First-principles data

| compound | space group | system | theory | remark | result |
|---|---|---|---|---|---|
| bare, unpassivated (001) surface of the C54 polymorph of TiSi₂ | - | C atom (in C4F5; bonded to 2 F and 2 C; one of 2 alike) of reacted octafluorocyclobutane (split into F (on Ti), C4F5 (on Ti) and 2 × F (on Si and Ti)), areal coverage of 0.64 per square nanometer | PBEsol ΔSCF on r2SCAN+rVV10 geometries | not checked against measurements; the thin slab distorts; the surface is metastable, as it has a lower form; other products may be lower | core-level C 1s binding-energy shift (relative to C bonded to 2 F and 2 C in gaseous C4F8, after adding the adsorbate-free surface's work function) -4.20 eV |
| HfO₂(1̄11) (monoclinic, fluorinated, F coverage 18.3 nm⁻²) | - | C atom (bonded to 3 H and C) of intact adsorbed acetic acid, areal coverage of 0.76 per square nanometer | r2SCAN ΔSCF on r2SCAN+rVV10 geometries | not checked against measurements; the surface is metastable, as it has a lower form; a bond of the surface opens | core-level C 1s binding-energy shift (relative to C bonded to 3 H and C in gaseous AcOH) 0.34 eV; initial-state part of the C 1s shift (relative to C bonded to 3 H and C in gaseous AcOH) 1.34 eV; final-state (screening) part of the C 1s shift (relative to C bonded to 3 H and C in gaseous AcOH) -1.00 eV |
| Mo(110) (clean surface) | - | C atom (in C4H9S; bonded to 2 H and 2 C; the lower in binding energy of 2 such) of reacted BuSH (split into C4H9S (on Mo) and H (on Mo)), areal coverage of 0.89 per square nanometer | RPBE ΔSCF on r2SCAN+rVV10 geometries | not checked against measurements; other products may be lower | core-level C 1s binding-energy shift (relative to C bonded to 2 H and 2 C in gaseous BuSH, 1.52 and 1.53 Å from its heavy neighbours, after adding the adsorbate-free surface's work function) -1.32 eV |
| Ru(0001), with a quarter layer of O in hcp hollows (2×2) | - | C atom (bonded to 3 H and O) of intact adsorbed MeOH, coverage 0.99 per nm² | r2SCAN ΔSCF on r2SCAN+rVV10 geometries | not checked against measurements | core-level C 1s binding-energy shift (relative to C bonded to 3 H and O in gaseous MeOH, after adding the adsorbate-free surface's work function) -0.95 eV; initial-state part of the C 1s shift (relative to C bonded to 3 H and O in gaseous MeOH, after adding the adsorbate-free surface's work function) 1.41 eV; final-state (screening) part of the C 1s shift (relative to C bonded to 3 H and O in gaseous MeOH, after adding the adsorbate-free surface's work function) -2.36 eV |
| Si(100)-(2×1) with two Cl atoms per dimer, one at each end | - | C atom (in C2H5; bonded to 3 H and C) of reacted AlEt3 (split into C4H10AlCl (with Cl from the slab, with no bond to the surface) and C2H5 (on Si)), areal coverage of 0.85 per square nanometer | HSE06 ΔSCF on r2SCAN+rVV10 geometries | not checked against measurements; other products may be lower | core-level C 1s binding-energy shift (relative to C bonded to 3 H and C in gaseous AlEt3) -0.82 eV |
| SiO2 on the polar faces of 4H-SiC | - | C atom (bonded to 1 H at 1.11 Å and 3 Si at 1.90 to 1.91 Å; bonded to the added H; 3.6 Å into the 4H-SiC from the interface at the Si face (0001) of 4H-SiC) at interstitial H (charge +1; 4.5 Å into the 4H-SiC from the interface at the Si face (0001) of 4H-SiC) in a stack | HSE06 ΔSCF | atoms' shifts narrowly missed their lab check; one small model of the interface | core-level C 1s binding-energy shift (relative to the same atom without the defect) 1.20 eV |
| bare a-InGaZnO₄ surface | - | C atom (in C6H16NSi; bonded to 3 H and C; one of 4 alike) of reacted SiH3(NiPr2) (split into C6H16NSi (on Ga and O) and H (on Zn)), areal coverage of 0.86 per square nanometer | r2SCAN ΔSCF on r2SCAN+rVV10 geometries | not checked against measurements; one small patch, and a learned potential made the glass; other products may be lower | core-level C 1s binding-energy shift (relative to C bonded to 3 H and C in gaseous SiH3(NiPr2)) 0.42 eV; initial-state part of the C 1s shift (relative to C bonded to 3 H and C in gaseous SiH3(NiPr2)) 1.39 eV; final-state (screening) part of the C 1s shift (relative to C bonded to 3 H and C in gaseous SiH3(NiPr2)) -0.97 eV |
| NH₂- and NH-covered beta-phase Si₃N₄(101̄0) (4.5 and 4.5 per nm², respectively) | - | C atom (in C3H9Si; bonded to 3 H and Si; one of 3 alike) of the adsorbed product of the step N-H* + SiMe3(NMe2) → N-SiMe3* + HNMe2, areal coverage of 0.76 per square nanometer | r2SCAN ΔSCF on r2SCAN+rVV10 geometries | not checked against measurements; the product may have lower forms | core-level C 1s binding-energy shift (relative to C bonded to 3 H and Si in gaseous SiMe3(NMe2)) -1.07 eV; initial-state part of the C 1s shift (relative to C bonded to 3 H and Si in gaseous SiMe3(NMe2)) -0.01 eV; final-state (screening) part of the C 1s shift (relative to C bonded to 3 H and Si in gaseous SiMe3(NMe2)) -1.06 eV |
| OH-terminated α-cristobalite SiO₂(101) bearing 4.9 single Si–OH groups per square nanometer | - | C atom (in C12H15HfO; bonded to 3 H and C; one of 2 alike) of the adsorbed product of the step O-Hf(MeCp)2(OMe)* + H2O → O-Hf(MeCp)2(OH)* + MeOH (earlier: Hf(MeCp)2Me(OMe) binds at O-H and loses Me as CH4), areal coverage of 0.61 per square nanometer | PBEsol ΔSCF on r2SCAN+rVV10 geometries | not checked against measurements; the product may have lower forms | core-level C 1s binding-energy shift (relative to C bonded to 3 H and C in gaseous Hf(MeCp)2Me(OMe)) 0.19 eV |
| Ir(111)-(2×2)-O (θ = 1/4, fcc sites) | - | C atom (bonded to H, C and 2 Co, and to Ir of the surface) of intact adsorbed dicobalt hexacarbonyl tert-butylacetylene, areal coverage of 0.98 per square nanometer | PBEsol ΔSCF on r2SCAN+rVV10 geometries | not checked against measurements; at best metastable, as a reacted form is lower | core-level C 1s binding-energy shift (relative to C bonded to H, C and 2 Co in gaseous CCTBA, after adding the adsorbate-free surface's work function) -0.11 eV |
| C | Fd-3m | As on C's site next to B on C's site, charge 0, atom: C with 3 C at 1.51 to 1.54 Å and 1 B at 1.55 Å, 1.5 Å from the defect | PBEsol ΔSCF on r2SCAN geometries | such values missed their lab check | core-level C 1s binding-energy shift (relative to the perfect crystal) -1.11 eV |
| bare RuAl(110) | - | C atom (bonded to 3 H and N) of intact adsorbed HNEtMe, coverage 1.00 per nm² | r2SCAN ΔSCF on r2SCAN+rVV10 geometries | not checked against measurements | core-level C 1s binding-energy shift (relative to C bonded to 3 H and N in gaseous HNEtMe, after adding the adsorbate-free surface's work function) -0.78 eV; initial-state part of the C 1s shift (relative to C bonded to 3 H and N in gaseous HNEtMe, after adding the adsorbate-free surface's work function) 1.61 eV; final-state (screening) part of the C 1s shift (relative to C bonded to 3 H and N in gaseous HNEtMe, after adding the adsorbate-free surface's work function) -2.39 eV |
| bare, unpassivated NiSi(010) (space group No. 62, Pnma setting, b shortest) | - | C atom (bonded to 2 H, C and Ga; one of 2 alike) of intact adsorbed GaEt3, areal coverage of 0.89 per square nanometer | r2SCAN ΔSCF on r2SCAN+rVV10 geometries | not checked against measurements; the thin slab distorts; the surface is metastable, as it has a lower form; partly dissociated, with a bond stretched by over 18%; at best metastable, as a reacted form is lower | core-level C 1s binding-energy shift (relative to C bonded to 2 H, C and Ga in gaseous GaEt3, after adding the adsorbate-free surface's work function) -1.38 eV; initial-state part of the C 1s shift (relative to C bonded to 2 H, C and Ga in gaseous GaEt3, after adding the adsorbate-free surface's work function) 0.63 eV; final-state (screening) part of the C 1s shift (relative to C bonded to 2 H, C and Ga in gaseous GaEt3, after adding the adsorbate-free surface's work function) -2.01 eV |
| Si-terminated bare CoSi₂(111) surface (outermost trilayer Si-Co-Si) | - | C atom (bonded to 2 H and C, and to Si of the surface; one of 2 alike) of intact adsorbed C2H4, areal coverage of 0.91 per square nanometer | r2SCAN ΔSCF on r2SCAN+rVV10 geometries | not checked against measurements | core-level C 1s binding-energy shift (relative to C bonded to 2 H and C in gaseous C2H4, after adding the adsorbate-free surface's work function) -2.07 eV; initial-state part of the C 1s shift (relative to C bonded to 2 H and C in gaseous C2H4, after adding the adsorbate-free surface's work function) 1.05 eV; final-state (screening) part of the C 1s shift (relative to C bonded to 2 H and C in gaseous C2H4, after adding the adsorbate-free surface's work function) -3.12 eV |
| bare TiN(100) | - | C atom (bonded to 3 H and C; one of 2 alike) of intact adsorbed iPrOH, coverage 0.86 per nm² | PBEsol ΔSCF on r2SCAN+rVV10 geometries | not checked against measurements; the hole is probably overscreened in this small cell | core-level C 1s binding-energy shift (relative to C bonded to 3 H and C in gaseous iPrOH, after adding the adsorbate-free surface's work function) -1.45 eV |
| Ge(100)-p(2×2) (clean, buckled dimers) | - | C atom (in C9H24HfN3; bonded to 3 H and N; one of 3 alike) of the adsorbed product of the step Hf(NEtMe)4 → Hf(NEtMe)3* + NEtMe*, areal coverage of 0.78 per square nanometer | PBEsol ΔSCF on r2SCAN+rVV10 geometries | not checked against measurements; the product may have lower forms | core-level C 1s binding-energy shift (relative to C bonded to 3 H and N in gaseous Hf(NEtMe)4) -0.28 eV |
| a-Al₂O₃ functionalized with OH at 7.2 groups/nm² | - | C atom (bonded to 3 H and S) of intact adsorbed MeSO3H, areal coverage of 0.90 per square nanometer | r2SCAN ΔSCF on r2SCAN+rVV10 geometries | not checked against measurements; one small patch, and a learned potential made the glass; the surface is metastable, as it has a lower form; at best metastable, as a reacted form is lower | core-level C 1s binding-energy shift (relative to C bonded to 3 H and S in gaseous MeSO3H) -0.98 eV; initial-state part of the C 1s shift (relative to C bonded to 3 H and S in gaseous MeSO3H) -0.13 eV; final-state (screening) part of the C 1s shift (relative to C bonded to 3 H and S in gaseous MeSO3H) -0.85 eV |
| AlN(101̄0) (clean surface) | - | C atom (in CF; bonded to F, and to N and Al of the surface) of reacted CF2 (split into CF (on Al and N) and F (on Al)), areal coverage of 1.08 per square nanometer | PBEsol ΔSCF on r2SCAN+rVV10 geometries | not checked against measurements; other products may be lower; less sure, as electrons probably drifted into a level that the hole pulls down | core-level C 1s binding-energy shift (relative to C bonded to 2 F in gaseous CF2) -6.26 eV |
| Cu(111) (clean surface) | - | C atom (bonded to F, and to 3 Cu of the surface) of intact adsorbed CF, areal coverage of 1.14 per square nanometer | PBEsol ΔSCF on r2SCAN+rVV10 geometries | not checked against measurements | core-level C 1s binding-energy shift (relative to C bonded to 4 H in gaseous CH4, after adding the adsorbate-free surface's work function) -1.01 eV |
| 4H-CSi | #186 | interstitial hydrogen atom (Hᵢ), 4H polytype, charge -1, atom: C with 4 Si at 1.86 to 1.90 Å, 2.2 Å from the defect | PBEsol ΔSCF on r2SCAN geometries | such values missed their lab check | core-level C 1s binding-energy shift (relative to the same site in the perfect crystal) -0.57 eV; core-level C 1s binding-energy shift (relative to the mean over C's sites in the perfect crystal) -0.54 eV |
| bare W(110) | - | C atom (bonded to 2 H and 2 C; one of 2 alike) of intact adsorbed BuOH, coverage 0.88 per nm² | r2SCAN ΔSCF on r2SCAN+rVV10 geometries | not checked against measurements | core-level C 1s binding-energy shift (relative to C bonded to 2 H and 2 C in gaseous BuOH, 1.52 and 1.52 Å from its heavy neighbours, after adding the adsorbate-free surface's work function) -0.43 eV; initial-state part of the C 1s shift (relative to C bonded to 2 H and 2 C in gaseous BuOH, 1.52 and 1.52 Å from its heavy neighbours, after adding the adsorbate-free surface's work function) 1.58 eV; final-state (screening) part of the C 1s shift (relative to C bonded to 2 H and 2 C in gaseous BuOH, 1.52 and 1.52 Å from its heavy neighbours, after adding the adsorbate-free surface's work function) -2.01 eV |